At the r2SCAN+rVV10 level, the GeO2 (10-10) [P3_121]/W (110) [Im-3m] interface (remark: this method missed its lab check) shows a film material's bulk static relative permittivity normal to the interface of 6.02 and an optical dielectric constant of the film's bulk crystal along the film normal of 2.99. According to r2SCAN+rVV10, the YOF (0001) [R-3m]/TiAl (001) [P4/mmm] interface (remark: this method missed its lab check) has a film material's bulk static relative permittivity normal to the interface of 11.3 and an optical dielectric constant of the film's bulk crystal along the film normal of 3.11. According to r2SCAN+rVV10, R-3m YOF(0001) on Fm-3m Pd(100) (remark: this method missed its lab check) has a film material's bulk static relative permittivity normal to the interface of 11.3 and an optical dielectric constant of the film's bulk crystal along the film normal of 3.11. According to r2SCAN+rVV10, Fm-3m HfO2(111) on monolayer MoS2 (remark: this method missed its lab check) has a film material's bulk static relative permittivity normal to the interface of 31.9 and an optical dielectric constant of the film's bulk crystal along the film normal of 4.93. At the r2SCAN+rVV10 level, the BN (0001) [P6_3/mmc]/TiC (100) [Fm-3m] interface (remark: this method missed its lab check) shows a film material's bulk static relative permittivity normal to the interface of 3.34 and an optical dielectric constant of the film's bulk crystal along the film normal of 2.77. At the r2SCAN+rVV10 level, the BN (0001) [P6_3/mmc]/Ti (0001) [P6_3/mmc] interface (remark: this method missed its lab check) shows a film material's bulk static relative permittivity normal to the interface of 3.34 and an optical dielectric constant of the film's bulk crystal along the film normal of 2.77. According to r2SCAN+rVV10, P42/mnm MgF2(101) on Fm-3m Rh(111) (remark: this method missed its lab check) has a film material's bulk static relative permittivity normal to the interface of 4.72 and an optical dielectric constant of the film's bulk crystal along the film normal of 1.98. According to r2SCAN+rVV10, the Si3N4 (10-10) [P31c]/FeCo (110) [Pm-3m] interface (remark: this method missed its lab check) has a film material's bulk static relative permittivity normal to the interface of 7.84 and an optical dielectric constant of the film's bulk crystal along the film normal of 4.07. At the r2SCAN+rVV10 level, the Y2O3 (110) [Ia-3]/Mo (110) [Im-3m] interface (remark: this method missed its lab check) shows a film material's bulk static relative permittivity normal to the interface of 12.5 and an optical dielectric constant of the film's bulk crystal along the film normal of 3.78. At the r2SCAN+rVV10 level, the SiO2 (001) [P4_12_12]/Ta (100) [Im-3m] interface (remark: this method missed its lab check) shows a film material's bulk static relative permittivity normal to the interface of 3.85 and an optical dielectric constant of the film's bulk crystal along the film normal of 2.24. According to r2SCAN+rVV10, the HfO2 (010) [Pbca]/HfN (100) [Fm-3m] interface (remark: this method missed its lab check) has a film material's bulk static relative permittivity normal to the interface of 22.4 and an optical dielectric constant of the film's bulk crystal along the film normal of 4.88. At the r2SCAN+rVV10 level, the MgAl2O4 (100) [Fd-3m]/Au (100) [Fm-3m] interface (remark: this method missed its lab check) shows a film material's bulk static relative permittivity normal to the interface of 7.88 and an optical dielectric constant of the film's bulk crystal along the film normal of 2.94.